A neutral Mo vacancy (site 1 of 2) in δ-MoN (P63mc) (32-atom cell) was studied in PBEsol, where its average outward displacement of the defect's nearest neighbors equals -0.002 angstrom and its maximum host-atom displacement Δr_max equals 0.128 angstrom.
Within PBEsol, Co3Fe2 (#12) is found to have a lattice parameter a of 7.827 angstrom, a b-axis lattice constant of 3.487 angstrom, a unit cell dimension c of 5.532 angstrom, a D_calc of 8.933 g/cc, a mean nearest-neighbour (NN) spacing of 2.450 angstrom and a lattice angle β of the conventional cell of 134.7 deg.
Within rev-vdW-DF2, a sheet of NiP2SnSe6 (C2) (2 layers) is found to have an energy of cleavage of 0.3 J/m^2.
Within PBE, CoNi2Si6 (#139) is found to have a volume per atom of 13 Å³/atom.
Within HSE06, CdHgZn2Se4 (Pm) (remark: doubtful: it includes the strain energy of another functional's geometry) is found to have an excess enthalpy over a mechanical mixture of R3m CdZnSe2 and R3m HgZnSe2 of 0.043 meV atom⁻¹.
Within PBE+D3(BJ), the (110) surface of CsCl-type CsBr (Pm-3m) (9.0 Å film) (remark: doubtful: it includes the strain energy of another functional's geometry) is found to have a surface energy per unit area of 0.2 J/m^2.
The neutral Li interstitial (Li_i) in Al2AsSb (#160) (28-atom supercell) was studied in LDA, where its calculated max. energy gap near EF equals 0.505 eV and its calculated occupied-unoccupied gap equals 0.000 eV.
a tetragonal lanthanum oxychloride(101) slab (#129) (t_film = 14.2 Å) was studied in HSE06+D3(BJ)-ATM, where its IP equals 7.1 eV.
Within LDA, a hexagonal vanadium diboride(11-20) slab (t_film = 7.5 Å) is found to have a density of electronic states g(E) within roughly 0.2 eV on either side of the Fermi level of 0.362 states/eV per atom.
Al5As6Ga (#12) was studied in PET-OMat-S (machine-learned potential), where its volume per atom equals 19 Å³/atom.
As2FeRbZr (#119) was studied in PBEsol (remark: without LO-TO splitting), where its maximum zone-center phonon frequency (no LO-TO splitting) equals 279 cm⁻¹.
The (010) facet of AlTaO4 (aluminium tantalate) (#60) (t_film = 5.6 Å) was studied in PBEsol, where its calculated minimum direct band gap equals 4.472 eV.